First-principles data

With r²SCAN+rVV10, we obtain for C28H28CuN14 (space group P-1) an electron density-of-states effective mass of 11 m_e, a N_c at room temperature of 9.2e+20 per cm³, a spacing of the two lowest conduction bands in the spin channel of the CBM of 1.39 eV, a spin splitting between the conduction band edges of 1.41 eV, an effective mass (holes) of 12 m_e and a valence band DOS mass of 7.8 m_e.

With r²SCAN+U, we obtain for MoSbO5 (space group P21/c) an electron density-of-states effective mass of 4.5 m_e, a N_c at room temperature of 2.4e+20 per cm³, a spacing of the two lowest conduction bands in the spin channel of the CBM of 0.01 eV, an effective mass (holes) of 14 m_e, a valence band DOS mass of 9.1 m_e and an effective density of states in the valence band at room temperature of 6.8e+20 per cm³.

Calculations on BaTbAgTe3 (space group Cmcm) with r²SCAN+rVV10 yield an electron density-of-states effective mass of 0.65 m_e, a N_c at room temperature of 1.3e+19 per cm³, a CB1–CB2 separation of 0.25 eV, an effective mass (holes) of 0.44 m_e, a valence band DOS mass of 0.50 m_e and an effective density of states in the valence band at room temperature of 8.8e+18 per cm³.

With r²SCAN+rVV10, we obtain for Na2SrNpTe4 (space group P2/m) an electron density-of-states effective mass of 5.1 m_e, a N_c at room temperature of 2.9e+20 per cm³, a spacing of the two lowest conduction bands in the spin channel of the CBM of 0.02 eV, an effective mass (holes) of 1.0 m_e, a valence band DOS mass of 1.8 m_e and an effective density of states in the valence band at room temperature of 5.9e+19 per cm³.